DFT results

1. gas-phase reaction CH3CH(CH3)NC(CH3)NC(CH3)CH3 → CH3CH(CH3)NCCH2 + CH3C(CH3)NH: ωB97M(2)//PBE0-D3(BJ) (remark: not checked against measurements) reaction enthalpy at 298 K 131.7 kJ/mol
2. gas-phase reaction NH3 + cyclo[CH2SiH2CH2SiH2] → CH3SiH2CH2SiH2NH2, second reactant: a molecular model of a carbosilane ring of two Si; surface modeled: a low-k organosilicate: PBE0-D3(BJ)//ωB97X-D3(BJ) (remark: not checked against measurements) reaction enthalpy at 298 K -125.5 kJ/mol
3. gas-phase reaction Al(CH3)3 + cyclo[NHSiH2NHSiH2] → Al(cyclo[NSiH2NHSiH2])(CH3)2 + CH4, second reactant: a molecular model of a silazane ring of two Si; surface modeled: silicon nitride: ωB97M-V//ωB97X-D3(BJ) (remark: not checked against measurements; a structure keeps a stray imaginary mode) reaction enthalpy at 298 K -122.4 kJ/mol, Gibbs energy of reaction at 100 °C and 1 bar -111.5 kJ/mol, Gibbs energy of reaction at 200 °C and 1 bar -107.8 kJ/mol, Gibbs energy of reaction at 300 °C and 1 bar -103.8 kJ/mol, Gibbs energy of reaction at 400 °C and 1 bar -99.6 kJ/mol
4. the gas-phase oxidative addition Ru(CO)4 + HCl → RuHCl(CO)4: PW6B95-D3(BJ)//ωB97X-D3(BJ) (remark: the same calculation in ωB97M-V missed its lab check on transition metals' reaction enthalpies) reaction enthalpy at 298 K -121.4 kJ/mol